Computed values

[r²SCAN on r²SCAN+rVV10 geometries] 2H-phase MoSe₂ (P63/mmc) with 3.12% Re-for-Mo substitution (dopant concentration 5.0×10²⁰ cm⁻³), layered bulk crystal, periodic neutral dopants, pristine r2SCAN+rVV10 cell, no SOC (remark: not checked against measurements): energy shift of the top of the valence band on doping, with the cores of the host atoms lined up = -0.028 eV, spectral weight retained by the valence band edge = 99 %, atom-projected weight of Re at the valence band edge EV = 1.6 %, energy of the minority-spin valence band edge relative to the majority-spin edge = 0.008 eV, ΔE_CBM (doped minus undoped, host cores aligned) = -0.049 eV, unfolded weight at the conduction band edge Ec = 77 %
[HSE06 on r²SCAN geometries] amorphous InGaZnO₄ cooled from the melt at 3 K/ps, O atom (bonded to 2 In, 1 Ga and 1 Zn at 1.96 to 2.35 Å), defect-free quenched configuration #3 (remark: such values missed their lab check; a learned potential made the glass): C_Q (e²qQ/h) of ¹⁷O = 2.95 MHz
[scalar-relativistic r²SCAN] an isolated pair of neutral Be and Na atoms, lowest electronic state found, spin-unrestricted: total spin squared ⟨S²⟩ at an interatomic distance of 0.6 Å = 0.75, total spin squared ⟨S²⟩ at an interatomic distance of 0.7 Å = 0.76, total spin squared ⟨S²⟩ at an interatomic distance of 0.8 Å = 0.76, total spin squared ⟨S²⟩ at an interatomic distance of 0.9 Å = 0.77, total spin squared ⟨S²⟩ at an interatomic distance of 1 Å = 0.77, total spin squared ⟨S²⟩ at an interatomic distance of 1.1 Å = 0.77
[DFT (PBEsol)] TaN in #187, WC prototype, uniaxial deformation normal to the (10-10) plane, zero transverse strain: true tensile stress at 1.2% strain = 7.75 GPa, true tensile stress at 3% strain = 18.5 GPa, true tensile stress at 6% strain = 34.2 GPa, true tensile stress at 9% strain = 46.6 GPa, true tensile stress at 12% strain = 56.0 GPa, true tensile stress at 15% strain = 62.3 GPa
[r²SCAN+rVV10] a-Si₃N₄ surface bearing 4.3 NH₂ groups and 4.3 NH groups per nm², reaction RuCpEt(CO)2 → RuC9H10O2* (in which the surface's Si-N bond parts; RuCpEt(CO)2 = dicarbonyl(cyclopentadienyl)(ethyl)ruthenium), lateral cell area: 1.16 nm² (remark: not checked against measurements; its edge-sharing tetrahedra may be unusually reactive; one patch of a glass that a learned potential made; the slab has a lower form): reaction energy with the products still adsorbed, referenced to the separated reactants = -0.90 eV
[rev-vdW-DF2] C₂H₂ surface species on an Al₃Ti(110) slab with aluminum termination (remark: this method missed its lab check on binding energies): free energy of adsorption with harmonic vibrational contributions at 200 °C and 10 Pa = -1.03 eV, free energy of adsorption with harmonic vibrational contributions at 300 °C and 10 Pa = -0.78 eV, free energy of adsorption with harmonic vibrational contributions at 400 °C and 10 Pa = -0.52 eV
[r²SCAN+rVV10//rev-vdW-DF2] the reaction 3 MoO2Cl2(g) → Mo(s) + 2 MoOCl3(g) + 2 O2(g) (remark: this method missed its lab check, putting depositions too far uphill): electronic reaction energy ΔEr = 9.95 eV, ΔrG at 200 °C, pi = 1 bar for every gas = 9.00 eV, ΔrG at 300 °C, pi = 1 bar for every gas = 8.81 eV, ΔrG at 400 °C, pi = 1 bar for every gas = 8.62 eV
[transition-state theory on r²SCAN+rVV10] SiOCH, modeled as methylated amorphous SiO₂ with 2.8 Si-CH₃ and 1.4 OH per nm², tetrakis(dimethylamido)zirconium adsorbed, in-plane cell area 1.45 nm², pressure of the gas 10 Pa (remark: not checked against measurements; one patch of a glass that a learned potential made; the slab may have a lower form): base-10 logarithm of the equilibrium fractional coverage of the intact adsorbate at 250 °C, without reactions = -7.4
[r²SCAN on rescaled RPBE geometries] Ni in #225, O bound to a monovacancy, ferromagnetic phase exposed to O₂ at 1 bar, equilibrated vacancy population, in the absence of compound formation (remark: not checked against measurements; this functional tends to overestimate metals' moments): log10 of the oxygen solubility (atoms per host atom) at 100 °C = -12.7, log10 of the oxygen solubility (atoms per host atom) at 400 °C = -8.6, log10 of the oxygen solubility (atoms per host atom) at 800 °C = -6.6
[r²SCAN ΔSCF on r²SCAN+rVV10 geometries] (2×2)-O/Ru(0001) (0.25 ML, hcp hollow), O atom (bonded to C, and to Ru of the surface) of intact adsorbed EtCOOH, at a coverage of 0.99/nm² (remark: not checked against measurements): core-level O 1s binding-energy shift (relative to O bonded to C in gaseous EtCOOH, after adding the adsorbate-free surface's work function) = -0.71 eV, initial-state part of the O 1s shift (relative to O bonded to C in gaseous EtCOOH, after adding the adsorbate-free surface's work function) = 2.09 eV, final-state (screening) part of the O 1s shift (relative to O bonded to C in gaseous EtCOOH, after adding the adsorbate-free surface's work function) = -2.80 eV
[PBE0-D3(BJ)//ωB97X-D3(BJ)] gas-phase dissociative electron attachment e⁻ + InMe3(NH3) → InMe2(NH3)⁻ (as loosely held pieces) + CH3 (remark: not checked against measurements): thermochemical reaction threshold ΔE(0 K) = 1.86 eV
[DFT (PBEsol)] w-ZnO:Be with Be at 50% of cation sites, zero stress, one Zn₂₄Be₂₄O₄₈ SQS supercell, coherent switching path through the planar layered-hexagonal structure (remark: not checked against measurements): ferroelectric switching energy barrier = 220.2 meV per formula unit, ΔE between final and initial polarization states, E_final − E_initial, with dopants kept on their original sites = -2.7 meV per formula unit, half the switched polarization along c = 101.3 μC cm⁻²
[hybrid DFT (HSE06)] Pb2ZrTiO6 in R3m, interstitial As (remark: a lower state may be missing; the guest may have taken a host atom's site; the host's gap is unsure; this method missed its lab check): transition level (+1/-3) above Ev = 2.66 eV, transition level (+1/-3) below Ec = 1.27 eV
[r²SCAN molecular dynamics] clean monoclinic ZrO₂(-111) surface, recoil ejection of O from the surface, single trajectory, topmost O bonded to 2 Zr atoms of the slab and given 10.6 eV of kinetic energy along the outward normal, 1.33 nm² supercell, T = 0 K: ΔE_pot(t = 56.7 fs) = 8.75 eV, ΔE_pot(t = 69.41 fs) = 8.91 eV
[optB88-vdW//rev-vdW-DF2] SiI₃CH₂CHCH₂(ads) → SiI₂CH₂CHCH₂(ads) + I(ads) on Si-terminated NiSi₂(111) (remark: the same calculation in rev-vdW-DF2 missed its lab check): activation energy from the adsorbed reactant = 0.57 eV, transition-state energy referenced to the vapor-phase reactant = -0.85 eV
[HSE06-D3(BJ)//r²SCAN+rVV10] chlorinated rutile TiO2(110), with 2.6 terminal Cl and 2.6 bridging Cl per nm², etch step *TiCl + HCl(g) → *TiCl-Cl + H (on 1 O) (HCl splitting its H-Cl bond), 1.15 nm² cell (remark: not checked against measurements; a higher saddle may lie on the way; includes the strain of a crowded layer; other bonds change too; sensitive to the slab's thickness; the product isn't quite the equation's; the saddle covers only a later part of the step; the saddle covers only part of the step): reverse barrier = 0.52 eV
[RPBE//rev-vdW-DF2] CH₂CCH₂/t-WSi₂(112) (Si-terminated) (remark: the same calculation in rev-vdW-DF2 missed its lab check): surface binding energy of the adsorbate, Eb (negative if bound) = -1.27 eV, formation energy relative to CH₄(g) and H₂(g) = 3.58 eV
[HSE06 (relaxed in HSE06)] interstitial H in amorphous In-Ga-Zn oxide (In:Ga:Zn = 3:2:1), 174-atom sample no. 6, Fermi level at the conduction band minimum, against ½H2 (remark: a learned potential made the glass; the activation energy is too high, to judge by measurements): E_f + Em (lowest formation energy, long-range migration barrier), q = +1 = 0.24 eV
[DD-PBE0] peroxide-type STH defect (q = +2) in a-InGaZnO (In/Ga/Zn = 3/1/1), on atoms within a few Å of an O site at the top of the valence band, originally bonded to Zn at 1.87 Å, Ga at 1.92 Å, In at 2.03 Å, Fermi level at the conduction band minimum, against the perfect film (remark: a learned potential made the glass; not checked against measurements, and a related check on crystals missed; one site in one model): formation energy in charge state +2 = 2.81 eV
[PBEsol on rescaled r²SCAN geometries (VASP)] Au in #225, Sc substituting for Au at an intrinsic stacking fault (ISF) on (111) (remark: not checked against measurements): ΔE_seg (site adjacent to the fault plane, nearest position, negative = segregation favored) = 0.015 eV, minimum segregation energy among sites near the fault, negative if attractive = -0.008 eV
[a collision-limit estimate on PBE0-D3(BJ)] gas-phase reaction GaCl(OH)2 → Ga(OH)2 + Cl (remark: not checked against measurements): common logarithm of an upper bound on the high-pressure-limit rate constant in s⁻¹ at 200 °C = -28.5, common logarithm of an upper bound on the high-pressure-limit rate constant in s⁻¹ at 300 °C = -20.6, common logarithm of an upper bound on the high-pressure-limit rate constant in s⁻¹ at 400 °C = -15.1
[scalar-relativistic r²SCAN] free pair of neutral boron and scandium atoms, head-on impact, CM-frame energies, lowest electronic state obtained (remark: not checked against measurements): apsis of the collision at 1 eV = 1.460 angstrom, apsis of the collision at 3 eV = 1.339 angstrom, apsis of the collision at 10 eV = 1.127 angstrom, apsis of the collision at 30 eV = 0.924 angstrom, apsis of the collision at 100 eV = 0.706 angstrom, apsis of the collision at 300 eV = 0.4939 angstrom
[RPBE//r²SCAN+rVV10] clean (110) surface of RuAl, etch step CCl4(g) → CCl3 (on 1 Ru) + Cl (on 1 Ru), where the CCl3 is held only through its Cl, with no bond from its C to the surface (CCl4 breaking its C-Cl bond), lateral cell area of 1.00 nm² (remark: not checked against measurements; a far lower form of the product probably exists; its electronic state is in doubt; r2SCAN+rVV10's magnetism here may be an artefact; the product is barely a minimum): reverse barrier = -0.02 eV
[LAK on r²SCAN geometries] amorphous In-Ga-Zn-O (In:Ga:Zn = 4:2:3), O atom (bonded to 2 In and 1 Ga; 2.50 Å from the defect) at interstitial H (charge +1; as a hydroxyl; nearest metals Zn at 2.5 Å, In at 2.6 Å, Ga at 2.6 Å, In at 3.3 Å and Ga at 3.4 Å) (remark: such values missed their lab check; a learned potential made the glass; includes a lasting rearrangement of the glass): C_Q (e²qQ/h) of ¹⁷O = 4.59 MHz
[ωB97M-V//ωB97X-D3(BJ)] gaseous NiH, name: nickel monohydride (remark: not checked against measurements; a ground state's spin is unsure): adiabatic electron affinity (AEA) = 0.34 eV, anion vertical detachment energy = 0.41 eV
[transition-state theory on rev-vdW-DF2//r²SCAN+rVV10] bare TiN(100) slab, tetrakis(dimethylamido)zirconium adsorbed on a full inhibitor layer of acetic acid (bound by AcOH → C2H3O2* + ½ H2; 5.6 per nm²), less one molecule per cell,, lateral cell area: 1.78 nm² (remark: not checked against measurements; its electronic state is in doubt; with estimated vibrations): molecular desorption activation energy from the local Arrhenius slope at 250 °C = 0.87 eV, log10 of the first-order rate constant for molecular desorption in s⁻¹ at 150 °C = 8.6, log10 of the first-order rate constant for molecular desorption in s⁻¹ at 250 °C = 10.6, log10 of the first-order rate constant for molecular desorption in s⁻¹ at 350 °C = 11.9
[DFT (r2SCAN)] NiSi in #62, Nᵢ migration, top of the minimum-energy path for diffusion along [100], 2 Si and 2 Ni in the coordination shell of N: closest N-Si contact = 1.74 angstrom, closest N-Ni contact = 1.85 angstrom, distance from N to the nearest ideal Ni lattice site = 1.41 angstrom, site-to-site distance d for the N jump = 0.76 angstrom
[r²SCAN-D4//ωB97X-D3(BJ)] gaseous PtMe2(cod), name: (1,5-cyclooctadiene)dimethylplatinum (remark: not checked against measurements; more diffuse functions might bind the anion more; the ion is at best metastable; a dipole-bound anion wouldn't show in this basis): adiabatic electron affinity (AEA) = -0.10 eV
[PBE0-D3(BJ)] the gas-phase reaction InMe3(C2H4) → InMe3 + C2H4 (remark: this method missed its lab check; a ligand is only loosely held): BDE at 298 K = 26.6 kJ/mol, ΔS_rxn at 298 K and 1 bar = 123 J/(mol K)
[r²SCAN with half a core hole] amorphous Ga2O3, O atom (of a hydroxyl; neighbours Ga at 1.94 Å (which has 5 O), Ga at 1.97 Å (5 O); H at 0.968 Å; 0.97 Å from the defect) at interstitial H (charge +1; as a hydroxyl; nearest metals Ga at 2.4 Å, Ga at 2.5 Å, Ga at 3.0 Å, Ga at 3.3 Å and Ga at 3.4 Å), 1 eV broadening, energy scale calibrated to ZnO's measured peak (remark: such values missed their lab check; a learned potential made the glass): X-ray absorption onset E_onset at the O K edge (0.25 Mb criterion) = 534.70 eV, centroid energy of the O K-edge absorption spectrum between 528 and 548 eV = 540.43 eV, O K-edge NEXAFS peak position (1st of 2) = 536.7 eV, energy of the 2nd of 2 peaks in the O K-edge XANES = 538.2 eV
[r²SCAN+rVV10] amorphous MgAl2O4, reaction Al-O + H2O → Al-OH + H-O of one molecule with one Al-O bond, at one 1.78 Å bond picked as typical, with the attacked Al bonded to 4 O, and the leaving O to 3 Al at angles of 112° and 117° to the bond (remark: not checked against measurements; a learned potential made the glass; other bonds change too; the search is unsure in glasses with a metal): pre-reaction complex (PRC) formation energy from the free gas molecule and the empty glass host = 0.08 eV
[PBEsol in Quantum ESPRESSO on r²SCAN+rVV10 geometries] unsupported (100) nanosheet comprising 8 cationic layers of orthorhombic Pca21-Hf₀.₅Zr₀.₅O₂, adsorbate-free, polar along c, Hf and Zr ordered in alternate layers (remark: not checked against measurements): surface energy γ (mean of both faces) = 1.54 J m⁻²